Calculated properties

Within LDA, Sn2Pb3Ge3Te2Se6 (Cm) (remark: doubtful: it includes the strain energy of another functional's geometry) is found to have a ΔE_f of -0.3 eV per atom.
Within r²SCAN+D3(BJ), Th2SiGeO8 (I-4m2) is found to have a ΔE_f of -3.3 eV per atom.
Within BLYP, TaS (P-6m2) (remark: doubtful: it includes the strain energy of another functional's geometry) is found to have a ΔE_f of -0.5 eV per atom.
Pb2ZrTiO6 (P4/mmm) was studied in GGA-PBEsol, where its ΔE_f equals -2.5 eV per atom.
Within PET-OMat-S (machine-learned potential), Sn4TeS3 (Pm-3m) is found to have a ΔE_f of -0.3 eV per atom.
Within LDA, NbWTe4 (Cm) (remark: doubtful: it includes the strain energy of another functional's geometry) is found to have a ΔE_f of -0.2 eV per atom.
Within PET-OMat-S+D3(BJ) (machine-learned potential), MgCd2Zn2Te5 (R3m) is found to have a ΔE_f of -0.4 eV per atom.
Within GGA-PBEsol, PdAuSn8 (C222) (remark: doubtful: it includes the strain energy of another functional's geometry) is found to have a ΔE_f of -0.2 eV per atom.
HfZr2CN2 (Cmcm) was studied in GGA-PBE, where its ΔE_f equals -1.5 eV per atom.
CaAsP2 (C2/m) was studied in TPSS (remark: doubtful: it includes the strain energy of another functional's geometry), where its ΔE_f equals -0.6 eV per atom.
ZrTi2N3 (Immm) was studied in rev-vdW-DF2 (remark: doubtful: it includes the strain energy of another functional's geometry), where its ΔE_f equals -2.0 eV per atom.
Within GGA-PBEsol, ordered InAs0.25P0.75 (P-43m) (remark: doubtful: it includes the strain energy of another functional's geometry) is found to have a ΔE_f of -0.2 eV per atom.
Within GGA-PBE, HfZr3Pt4Ge4 (P-43m) (remark: doubtful: it includes the strain energy of another functional's geometry) is found to have a ΔE_f of -1.0 eV per atom.
ordered PtGe0.5Si0.5 (Pmn2_1) was studied in SevenNet-0 (machine-learned potential), where its ΔE_f equals -0.6 eV per atom.
TiPtSi2 (Pmn2_1) was studied in PET-MAD-S 1.6 (machine-learned potential), where its ΔE_f equals -0.6 eV per atom.
Within GGA-PBE, ZrSi2GeO8 (P2/m) is found to have a ΔE_f of -2.4 eV per atom.
Within MACE-MPA-0 (machine-learned potential), an ultrathin sheet of VPBr (P3m1) (1 ML) (remark: doubtful: it includes the strain energy of another functional's geometry) is found to have a ΔE_f of -0.5 eV per atom.
Within MACE-MPA-0 (machine-learned potential), ordered InP0.5As0.5 (P3m1) is found to have a ΔE_f of -0.2 eV per atom.
Ge3Si3N8 (Pm) was studied in PBE+D2 (remark: doubtful: it includes the strain energy of another functional's geometry), where its ΔE_f equals -0.6 eV per atom.
Experimentally, Al2Cu (θ, I4/mcm) has a formation enthalpy of -40.2 kJ/mol, or -0.139 eV/atom. Within GGA-PBEsol, fluorite-type Al2Cu (Fm-3m) is found to have a ΔE_f of -0.2 eV per atom.
Sc4InAl2N7 (Cm) was studied in SCAN (remark: doubtful: it includes the strain energy of another functional's geometry), where its ΔE_f equals -1.6 eV per atom.
VMoW2O10 (Cm) was studied in SCAN (remark: doubtful: it includes the strain energy of another functional's geometry), where its ΔE_f equals -2.3 eV per atom.
Within GGA-PBEsol, LiGaTe2 (R3m) is found to have a ΔE_f of -0.5 eV per atom.
NbMoW2Te8 (Pm) was studied in PET-MAD-S 1.6 (machine-learned potential) (remark: doubtful: it includes the strain energy of another functional's geometry), where its ΔE_f equals -0.2 eV per atom.